[DFT-HSE06] K₃Na₃Cd₃SnPb₂S₁₂ in C2: threshold energy for strong absorption (10 per micrometer) = 2.857 eV, power reflection coefficient at 589 nm = 16.95 %, n(589 nm) = 2.400, extinction coefficient k at 589 nm = 0.000, n(193 nm) = 2.163, extinction coefficient k at 193 nm = 1.444
[DFT-HSE06] Cd2TaNbO7 in Cm: threshold energy for strong absorption (10 per micrometer) = 5.250 eV, power reflection coefficient at 589 nm = 10.12 %, n(589 nm) = 1.933, extinction coefficient k at 589 nm = 0.000, n(193 nm) = 2.391, extinction coefficient k at 193 nm = 0.661
[rSCAN] ordered Sr₀.₂₅Ca₀.₇₅ZrO₃ in Pm: threshold energy for strong absorption (10 per micrometer) = 4.878 eV, power reflection coefficient at 589 nm = 12.85 %, n(589 nm) = 2.118, extinction coefficient k at 589 nm = 0.000, n(193 nm) = 2.483, extinction coefficient k at 193 nm = 1.180
[DFT-r2SCAN] KTaO₃ in Pm3̄m, As-on-Ta substitution, 12.5% As-doped: threshold energy for strong absorption (10 per micrometer) = 3.541 eV, power reflection coefficient at 589 nm = 15.88 %, n(589 nm) = 2.325, extinction coefficient k at 589 nm = 0.000, n(193 nm) = 1.700, extinction coefficient k at 193 nm = 1.220
[DFT-r2SCAN] LiAg₂VS₃Se in Cm: threshold energy for strong absorption (10 per micrometer) = 1.931 eV, power reflection coefficient at 589 nm = 26.64 %, n(589 nm) = 2.782, extinction coefficient k at 589 nm = 0.930, n(193 nm) = 2.033, extinction coefficient k at 193 nm = 0.932
[DSH] YBi₃Mo₄N₁₂ in C2: threshold energy for strong absorption (10 per micrometer) = 2.474 eV, power reflection coefficient at 589 nm = 31.42 %, n(589 nm) = 3.536, extinction coefficient k at 589 nm = 0.222, n(193 nm) = 2.297, extinction coefficient k at 193 nm = 2.027
[DFT-r2SCAN] In₅P₃S₃ in Pmm2: threshold energy for strong absorption (10 per micrometer) = 2.712 eV, power reflection coefficient at 589 nm = 25.82 %, n(589 nm) = 3.045, extinction coefficient k at 589 nm = 0.239, n(193 nm) = 1.810, extinction coefficient k at 193 nm = 2.116
[GW (G0W0@r2SCAN)] BiSbOS2 in Cmc21: threshold energy for strong absorption (10 per micrometer) = 2.561 eV, power reflection coefficient at 589 nm = 31.95 %, n(589 nm) = 3.595, extinction coefficient k at 589 nm = 0.134, n(193 nm) = 1.497, extinction coefficient k at 193 nm = 2.257
[HSEsol] HgS in Pmn2₁: threshold energy for strong absorption (10 per micrometer) = 2.331 eV, power reflection coefficient at 589 nm = 29.30 %, n(589 nm) = 3.345, extinction coefficient k at 589 nm = 0.217, n(193 nm) = 1.735, extinction coefficient k at 193 nm = 1.618; vs experiment: HgS (cinnabar, P3121): refractive index 2.854 (at 589 nm)
[DFT-r2SCAN] Sr₄SnO₆ in R3̄c: threshold energy for strong absorption (10 per micrometer) = 4.887 eV, power reflection coefficient at 589 nm = 10.51 %, n(589 nm) = 1.959, extinction coefficient k at 589 nm = 0.000, n(193 nm) = 2.090, extinction coefficient k at 193 nm = 0.689
[DFT-r2SCAN] FeTaO4 in C2/m: threshold energy for strong absorption (10 per micrometer) = 2.812 eV, power reflection coefficient at 589 nm = 17.98 %, n(589 nm) = 2.473, extinction coefficient k at 589 nm = 0.000, n(193 nm) = 2.158, extinction coefficient k at 193 nm = 1.152
[mBJ] ordered Zn₀.₂Cd₀.₈Se in I4̄: threshold energy for strong absorption (10 per micrometer) = 3.404 eV, power reflection coefficient at 589 nm = 19.88 %, n(589 nm) = 2.603, extinction coefficient k at 589 nm = 0.115, n(193 nm) = 1.966, extinction coefficient k at 193 nm = 1.846